Simulation summary

Q: What does DFT-LDA give for Bi₅SbSe₄Te₅ in P3m1, #156?
A: The calculated largest E_g near the Fermi energy is 0.319 eV and the calculated E_LUMO − E_HOMO is 0.319 eV.

Q: What does r2SCAN meta-GGA give for a neutral vacancy on the As sublattice (VAs) in aluminum arsenide (AlAs) in Pa3̄, #205 (aluminum-rich, 32 atoms/cell) (remark: doubtful: it includes the strain energy of another functional's geometry)?
A: The E_form is 2.60 eV.

Task: estimate the WC result for a substitutional F impurity at the O site (FO) (site 1 of 2) in Cs₃TaO₈ in I4̄2m, #121 (on 1 of 16 sublattice sites).
Answer: total magnetic moment per cell 1 μ_B and largest local magnetic moment (spin contribution) 0.498 μ_B

Q: What does MACE-MPA-0 (machine-learned potential) give for the (010) face of Fe₅Co in Cmmm, #65 (film thickness 6.0 Å)?
A: The surface energy is 2.41 J m⁻².

Task: estimate the DFT (PBEsol) result for D023 zirconium trialuminide.
Answer: D(E) averaged from about 0.2 eV below to about 0.2 eV above E_F 0.271 states/eV per atom

Q: What does DFT-LDA give for the (100) face of Si₅C₃Ge₂ in C2, #5 (film thickness 15.3 Å) (remark: doubtful: the cells may differ in a second way, such as a distortion that only some of them made, so their differences needn't come from the stated change)?
A: The ionization energy is 4.81 eV.

Q: What does PBE+D4 give for the (110) face of zinc blende cadmium selenide in F4̄3m, #216 (film thickness 10.8 Å)?
A: The surface energy is 0.44 J m⁻².

Q: What does DFT (PBE) give for the (100) face of ZrTiSi₂ in Pmn2₁, #31 (film thickness 3.7 Å)?
A: The surface energy is 1.88 J m⁻².

Task: estimate the DFT (PBE) result for the (010) surface of In2Al3PAs4 in Imm2 (8.2 Å film).
Answer: calculated band-gap energy 1.01 eV

Task: estimate the DFT-LDA result for the (112̄0) face of L11 CuNi in R3̄m, #166 (film thickness 6.2 Å).
Answer: D(E) averaged from about 0.2 eV below to about 0.2 eV above E_F 1.167 states/eV per atom

Task: estimate the DFT (PBE) result for a neutral Y vacancy in M'-YTaO4 in P2/c (24-atom cell).
Answer: mean outward relaxation of the nearest neighbours around the defect 0.161 Å and displacement d_max of the most displaced host atom 0.295 Å

Q: What does r2SCAN meta-GGA give for the (101̄0) face of Ga₅AlN₆ in P31m, #157 (film thickness 4.8 Å)?
A: The electron affinity is 4.01 eV.

Task: estimate the DFT (PBEsol) result for the (100) face of ScGaO₃ in C2/m, #12 (film thickness 18.8 Å).
Answer: surface energy 0.61 J m⁻²

Task: estimate the optB88-vdW result for the (010) face of TiTaAl₄ in Amm2, #38 (film thickness 7.7 Å).
Answer: D(E) averaged from about 0.2 eV below to about 0.2 eV above E_F 0.492 states/eV per atom

Q: What does HSE06 hybrid DFT give for a neutral vacancy on the Ga sublattice (VGa) (site 1 of 5) in Ga₅AlSb₆ in P3m1, #156 (simulation box of 36 atoms)?
A: The calculated E_LUMO − E_HOMO is 0.000 eV.

Task: estimate the r2SCAN meta-GGA result for a substitutional Sb impurity at the Se site (SbSe) (site 6 of 6) in SnPt₃S₂Se₆ in P3m1, #156 (on 1 of 24 sublattice sites).
Answer: D(E) averaged from about 0.4 eV below to about 0.4 eV above E_F 0.161 states/eV per atom